First-principles data

Compound	Space group	System	Method	Result
Mg3Cd2HgTe6	#156	V_Hg^{0} center, 48-atom supercell, referenced to the pure elements	DFT-r2SCAN	ΔE_f 2.1 eV
FrRbK2Cl4	#10	-	M06-SX	computed energy band gap 5.9 eV
Hf6PtBi	#200	-	revTPSS	DOS within ~0.4 eV of E_F 0.875 states/eV per atom
Zr3Ti3SiAs2	#157	Bi_As center, site fraction 1/6	DFT-PBEsol	DOS within ~0.4 eV of E_F 0.591 states/eV per atom